Simulation summary

Task: estimate the harmonic transition-state theory on RPBE//rev-vdW-DF2 result for the bond scission CH₃OH(a) → CH₂OH(a) + H(a) on Mo(110) with an ethylbenzene adlayer of 1.7 molecules/nm² (1.75 nm² cell, PhEt: ethylbenzene) (remark: the search may have missed a lower arrangement of the layer; any barrier to entering the layer is left out).
Answer: log10(sr) at 300 °C, with sr the reactive sticking coefficient without blocking by the layer -12.1

Task: estimate the harmonic transition-state theory on RPBE//rev-vdW-DF2 result for the reaction Ru(dmpd)2* → Ru(CH3C(CH)CHC(CH2)CH3)(dmpd)* + H* on Ru(0001) precovered with 3.8 NH per nm² (1.59 nm² cell, dmpd: 2,4-dimethylpentadienyl) (remark: the barrier may be too low, as DFT didn't follow the whole path; any barrier to entering the layer is left out; may be too fast, as any rise to the separated fragments isn't counted).
Answer: log10(sr) at 300 °C, with sr the reactive sticking coefficient without blocking by the layer -26.7

Task: estimate the harmonic transition-state theory on RPBE//rev-vdW-DF2 result for the reaction C2H4* → CH2CH* + H* on Rh(111) precovered with 4.0 CH per nm² (1.01 nm² cell) (remark: any barrier to entering the layer is left out).
Answer: log10(sr) at 300 °C, with sr the reactive sticking coefficient without blocking by the layer -5.2